Simulation summary

With r²SCAN, we obtain for interstitial H near the interface of SiO2 on the polar faces of 4H-SiC (model 3) (4.9 Å into the 4H-SiC from interface 1, the Si face, (0001), of 4H-SiC against SiO2, bonded to 1 C + 1 Si at charge +1, bonded to 3 Si at charge -1) (remark: one site in one model; a metastable level in HSE06; the same calculation in HSE06 missed its lab check) a transition level above valence band of 4H-SiC (+1/0) of 1.95 eV and a transition level above valence band of 4H-SiC (0/-1) of 0.91 eV.